Computed values

formula  symmetry  functional  magnetic moment [μB per atom]
K2MnV2O7  P-421m, tetragonal  r2SCAN+rVV10  0.0
SrBr3  R-3c, rhombohedral  r²SCAN  0.2
ZnSi3SbAs  P-3m1, trigonal  r2SCAN+rVV10  0.0
BaPbMnTcO6  F-43m  SCAN  0.0